{"formula": "Co₂ZnSi", "sg": "Cmmm, no. 65", "xc": "DFT-LDA", "density of electronic states g(E) within roughly 0.4 eV on either side of the Fermi level [states/eV per atom]": 0.496}
{"formula": "La2FeSnO6", "sg": "R-3", "case": "(11-20) surface, 8.7 Å film", "xc": "HSE", "remark": "not the ground state", "total magnetic moment per atom [Bohr magnetons per atom]": 0.47}
{"formula": "hexagonal molybdenum ditelluride", "case": "scandium substitutional on molybdenum, 1 out of 8", "xc": "r²SCAN", "remark": "doubtful: the moment doesn't fit the electron count, so bands are partly filled on this k-mesh", "total spin magnetic moment of the cell [μ_B]": 2.873, "maximum spin magnetic moment on a single atom [μ_B]": 0.753}
{"formula": "ScZr4N5", "case": "(110) film, about 10 Å thick ({210} on the underlying cubic axes), with P for the outermost N", "xc": "rev-vdW-DF2", "density of electronic states g(E) within roughly 0.2 eV on either side of the Fermi level [states/eV per atom]": 0.359}
{"formula": "(110) orthorhombic barium vanadium sulfide surface", "case": "d_slab = 23.0 Å", "xc": "GGA-PBEsol", "density of electronic states g(E) within roughly 0.2 eV on either side of the Fermi level [states/eV per atom]": 0.610, "spin polarization near the Fermi level [%]": 77.51, "maximum spin magnetic moment on a single atom [μ_B]": 0.546}
{"formula": "(100) Fe₂Pd₈Sb surface", "sg": "C2/m, no. 12", "case": "d_slab = 6.7 Å", "xc": "HSE03", "total magnetic moment per atom [Bohr magnetons per atom]": 0.77}
{"formula": "(010) V₉W surface", "sg": "P2₁/m, no. 11", "case": "d_slab = 6.3 Å", "xc": "HSE", "density of electronic states g(E) within roughly 0.2 eV on either side of the Fermi level [states/eV per atom]": 0.950}
{"formula": "Sc₃As₂Te", "sg": "P6₃/mmc, no. 194", "case": "neutral tellurium-on-scandium antisite (next to 3 As and 3 Te), supercell size: 48 atoms", "xc": "HSE", "density of electronic states g(E) within roughly 0.4 eV on either side of the Fermi level [states/eV per atom]": 0.274}
{"formula": "Ca8As5P", "sg": "I-4", "case": "Ge substituting for As (site 1 of 2), 1 in 10", "xc": "DFT-LDA", "density of electronic states g(E) within roughly 0.4 eV on either side of the Fermi level [states/eV per atom]": 0.481}
{"formula": "(110) PbBrI surface", "sg": "Pnma, no. 62", "case": "d_slab = 10.0 Å", "xc": "HSEsol", "remark": "doubtful: it includes the strain energy of another functional's geometry", "surface energy γ [J/m^2]": 0.20}
{"formula": "Mg₃RhAl₃Si₂", "sg": "P6̄2m, no. 189", "xc": "HISS", "calculated band gap [eV]": 0.00}
{"formula": "NaCl-type cadmium selenide", "case": "arsenic substitutional on selenium, 1 out of 27", "xc": "PET-OMat-S (machine-learned potential)", "ΔE_sub [eV]": 1.59}
{"formula": "Zr2CoS4", "sg": "Cm", "case": "P substituting for S (site 4 of 4), 12.5% P", "xc": "r²SCAN", "lattice constant a [angstrom]": 13.38, "b [angstrom]": 3.690, "cell length c [angstrom]": 6.334, "avg. dopant–NN distance [angstrom]": 2.278, "atomic volume change ΔΩ/Ω_0 [%]": 2.858}
{"formula": "VPtSe4", "case": "P substituting for Se (site 3 of 4) in a sheet, 6.25% P", "xc": "r²SCAN", "out-of-plane distance between the outermost atoms [angstrom]": 3.404, "average of the 3 shortest interatomic distances from the doping site [angstrom]": 2.355, "change in the in-plane area per atom [%]": -0.518}
{"formula": "NiCu₂Al", "sg": "I4̄m2, no. 119", "xc": "r²SCAN", "lattice constant a [angstrom]": 3.647, "cell length c [angstrom]": 6.999}
{"formula": "(001) θ-CuGa₂ surface", "case": "d_slab = 11.5 Å", "xc": "DFT-LDA", "density of electronic states g(E) within roughly 0.2 eV on either side of the Fermi level [states/eV per atom]": 0.392}
{"formula": "Mn₅FeCo₄", "sg": "P4/mmm, no. 123", "xc": "GGA-PBEsol", "elastic modulus C13 [GPa]": 182.0, "elastic modulus C33 [GPa]": 320.4, "elastic modulus C44 [GPa]": 153.9, "maximum spin magnetic moment on a single atom [μ_B]": 2.730, "Poisson's ratio from the Hill-averaged bulk and shear moduli": 0.289, "v_L (polycrystal) [km s⁻¹]": 6.646}
{"formula": "(112̄0) CaZnSi surface", "sg": "P6₃/mmc, no. 194", "case": "d_slab = 4.2 Å", "xc": "r²SCAN+rVV10", "ionization energy [eV]": 3.35}
{"formula": "(110) Zr₂NbBi surface", "sg": "P4/mmm, no. 123", "case": "d_slab = 10.4 Å", "xc": "r²SCAN+SOC", "WF [eV]": 4.07}
{"formula": "ZnBi₂F₁₂", "sg": "P1̄, no. 2", "case": "isolated sheet, 1L", "xc": "r²SCAN+D3(BJ)+SOC", "cleaving energy [J/m^2]": 0.28}
{"formula": "Y₂ZnIn", "case": "(110)-oriented film, thickness of about 10 Å, with substitution of the outermost In by Pb", "xc": "DFT-LDA", "density of electronic states g(E) within roughly 0.2 eV on either side of the Fermi level [states/eV per atom]": 0.681}
{"formula": "Fe₄RuCo₄Ni", "sg": "Pm, no. 6", "xc": "GGA-PBEsol", "volume [Å3/atom]": 11.2}
{"formula": "Sc6IrRh3Cu2", "sg": "Cm", "xc": "GGA-PBEsol", "formation energy per atom [eV/atom]": -0.76}
{"formula": "TaTi2O6", "sg": "P42/mnm", "case": "(001) surface, 4.5 Å film", "xc": "r²SCAN", "mean nearest-neighbour distance [angstrom]": 1.895, "film thickness (nucleus to nucleus) [angstrom]": 2.829, "smallest interatomic separation [angstrom]": 1.885}